Calculated properties

Crystal & Space group & Case & Functional & Result \\
\hline
SnMnZnN$_{3}$ & C222 & temperature: 300 & Boltzmann equation in PET-OMat, on a structure that the potential relaxed and DFT didn't & mean width of the phonons, as a share of their frequency, at 300 K by the Boltzmann equation in a learned potential 0.99 %; share of the lattice thermal conductivity that is tunnelling between modes at 300 K by the Boltzmann equation in a learned potential 1.38 %; share of the heat-carrying phonons' scattering that is by four-phonon collisions at 300 K by the Boltzmann equation in a learned potential 4.9 %; free path beyond which half of the heat is carried at 300 K by the Boltzmann equation in a learned potential 89.1 nm \\
Rb2WTeO6 & Pnma & temperature: 300 & Boltzmann equation in PET-MAD, on a structure that the potential relaxed and DFT didn't & mean width of the phonons, as a share of their frequency, at 300 K by the Boltzmann equation in a learned potential 15.05 % \\
Cu$_{3}$TlO$_{2}$ & P-3m1 & temperature: 300 & Boltzmann equation in PET-MAD, on a structure that the potential relaxed and DFT didn't & mean width of the phonons, as a share of their frequency, at 300 K by the Boltzmann equation in a learned potential 13.52 % \\
potassium hexachlorotitanate & P2₁/c & temperature: 300 & Boltzmann equation in PET-MAD, on a structure that the potential relaxed and DFT didn't & mean width of the phonons, as a share of their frequency, at 300 K by the Boltzmann equation in a learned potential 17.10 % \\
Hf$_{2}$KP$_{3}$O$_{12}$ & R-3c & temperature: 300 & Boltzmann equation in PET-MAD, on a structure that the potential relaxed and DFT didn't & mean width of the phonons, as a share of their frequency, at 300 K by the Boltzmann equation in a learned potential 9.12 % \\
V$_{4}$GaLiK$_{4}$O$_{14}$ & P-4 & temperature: 300 & Boltzmann equation in PET-MAD, on a structure that the potential relaxed and DFT didn't & mean width of the phonons, as a share of their frequency, at 300 K by the Boltzmann equation in a learned potential 11.66 % \\
VF$_{2}$ & Pmn2$_{1}$ & temperature: 300 & Boltzmann equation in PET-OMat, on a structure that the potential relaxed and DFT didn't & mean width of the phonons, as a share of their frequency, at 300 K by the Boltzmann equation in a learned potential 1.20 %; share of the lattice thermal conductivity that is tunnelling between modes at 300 K by the Boltzmann equation in a learned potential 5.00 %; share of the heat-carrying phonons' scattering that is by four-phonon collisions at 300 K by the Boltzmann equation in a learned potential 9.0 %; free path beyond which half of the heat is carried at 300 K by the Boltzmann equation in a learned potential 23.8 nm \\
Cs3NaCu2Si3Te9 & P213 & temperature: 300 & Boltzmann equation in PET-MAD, on a structure that the potential relaxed and DFT didn't & mean width of the phonons, as a share of their frequency, at 300 K by the Boltzmann equation in a learned potential 11.61 % \\